When a Sn vacancy adjacent to a Nb-on-Sn substitution (VSn–NbSn) in rutile SnO2 (P42/mnm) is calculated with r2SCAN (remark: the host may rearrange around Nb_Sn–v_Sn(0); Nb_Sn–v_Sn can rearrange into a lower defect), the ε(0/2−) − Ev is 0.92 eV.
We ran r²SCAN with HSE06 band edges on interstitial H (H_i) in Ru3Al2Si3 (P-1) and found that its ε(1+/0) − Ev is 0.60 eV and its donor ionization energy (1+/0) is 0.00 eV.
When an O vacancy (VO) in cuspidine-type Pr4Ga2O9 (site 4e at 0.42 0.0 0.11, in the growth that favours it most) is calculated with r²SCAN with HSE06 band edges (remark: further charges may be stable), the formation energy ΔEf with the Fermi level at the center of the bandgap is 0.32 eV.
We ran r²SCAN with HSE06 band edges on a Fe vacancy (VFe) in FeSi4P4 (P1) and found that its emission FWHM at 300 K for hole capture in charge state -1 is 0.23 eV.
When the (11-20) surface of Mg2InSbO6 (R3) (ending in O over O, O and Mg2InSb, from the bulk band edges) is calculated with r2SCAN, the electron affinity is 4.95 eV.
When a Li-on-Mg substitution (LiMg) in BaCa2MgSi2O8 (P-3) (in the growth that favours it most) is calculated with r²SCAN with HSE06 band edges (remark: further charges may be stable), the defect formation energy ΔHD,q (q = -1, EF = EV) is 2.83 eV.
When Ho incorporated on the Sn sublattice in rhombohedral ordered Sn0.5Ge0.5Te (R3m, no. 160) (at the allowed chemical potentials that minimize its formation energy) is calculated with r²SCAN+rVV10 with HSE06 band edges (remark: further charges may be stable), the defect formation energy ΔHD,q (q = +1, EF = EV) is 0.96 eV and the defect formation energy ΔHD,q (q = 0, EF = EV) is 1.24 eV.
When a Be self-interstitial (Be_i) in Na2BeB2O5 (C2/c) is calculated with HSE06, the ε(2+/0) − Ev is 4.58 eV, the Ec − ε(2+/0) is 2.18 eV, the acceptor ionization energy (0/1−) is 6.53 eV and the Ec − ε(0/1−) is 0.23 eV.
When a Re-on-W substitution (ReW) in WS2 (P-6m2) (site 2h at 1/3 2/3 0.32) is calculated with r²SCAN+rVV10 with HSE06 band edges, the unpaired electron number in the q = +1 state is 0.00, the unpaired electron number in the q = 0 state is 1 and the unpaired electron number in the q = -1 state is 0.00.
When the (10-11) facet of Y10IrAl3 (P63/mmc) (terminated by half a plane of Y, with Y and 2 Al beneath) is calculated with r2SCAN, the isotropic part of the surface stress tensor (positive for tension) is 1.3 N/m.
When the (100) facet of La6Ti3O5Se9 (C2/m) (terminated by half a plane of Se, with Se and La beneath and, on the other side, terminated by half a plane of Se, with LaSe2 beneath) is calculated with r2SCAN, the γ_avg is 0.69 J/m² and the mean surface stress (fxx + fyy)/2 (tension positive) is 0.3 N/m.
We ran r2SCAN on the (001) facet of LaIr2Si (Cmcm) (LaIr2Si-terminated, with LaIr2Si beneath) and found that its work function is 3.81 eV.